Simulation summary

Compound; Case; Method; Remark; Result
reaction Al(iPr-amd)(C2H5)2* → Al(iPr-amd)(C2H5)* + C2H5* on Al/Cu-terminated θ-CuAl2(101); iPr-amd: N,N'-diisopropylacetamidinate; harmonic transition-state theory on optB88-vdW//rev-vdW-DF2; the same calculation in rev-vdW-DF2 missed its lab check on barriers; "log10(k_1/s⁻¹), forward step, T = 200 °C 7.6; log10(k_1/s⁻¹), forward step, T = 300 °C 8.4; log10(k_1/s⁻¹), forward step, T = 400 °C 9.0; log10 of the reverse reaction rate per site in s⁻¹ at unit coverages and 300 °C 3.0; log10 of the reactive uptake coefficient per gas-surface collision at T = 300 °C -1.8"
the reaction Ru(tmm)(CO)3* → Ru(CO)3* + tmm* on Ru(0001) precovered with 7.5 CO per nm²; 1.59 nm² cell, tmm: trimethylenemethane; harmonic transition-state theory on rev-vdW-DF2; "this method missed its lab check on clean surfaces' barriers; a lower path may have been missed; only an estimate, as no saddle converged; may be too fast, as any rise to the separated fragments isn't counted"; "log10(k_1/s⁻¹), forward step, T = 200 °C 0.9; log10(k_1/s⁻¹), forward step, T = 300 °C 3.0; log10(k_1/s⁻¹), forward step, T = 400 °C 4.5; log10 of the reactive sticking coefficient at 300 °C, neglecting site blocking by the layer 0.0"
the reaction CoH(PF3)4* → Co(PF3)4* + H* on Si-terminated CoSi2(111) precovered with 5.4 Cl per nm²; 1.49 nm² cell; harmonic transition-state theory on optB88-vdW//rev-vdW-DF2; "the same calculation in rev-vdW-DF2 missed its lab check on clean surfaces' barriers; only an estimate, as no saddle converged; may be too fast, as any rise to the separated fragments isn't counted"; "log10(k_1/s⁻¹), forward step, T = 200 °C 7.6; log10(k_1/s⁻¹), forward step, T = 300 °C 8.5; log10(k_1/s⁻¹), forward step, T = 400 °C 9.1; log10 of the reactive sticking coefficient at 300 °C, neglecting site blocking by the layer -0.8"
reaction Ir(MeCp)(cod)* → Ir(cyclo[CCH2CH2CHCHCH2CH2CH])(MeCp)* + H* on Ir(111) precovered with 7.4 O per nm²; 1.61 nm² cell, cod: 1,5-cyclooctadiene; harmonic transition-state theory on r2SCAN+rVV10//rev-vdW-DF2; "the same calculation in rev-vdW-DF2 missed its lab check on clean surfaces' barriers; includes a transfer of charge that depends on the cell, and is probably overstated; may be too fast, as any rise to the separated fragments isn't counted"; "log10(k_1/s⁻¹), forward step, T = 200 °C 2.7; log10(k_1/s⁻¹), forward step, T = 300 °C 4.5; log10(k_1/s⁻¹), forward step, T = 400 °C 5.7"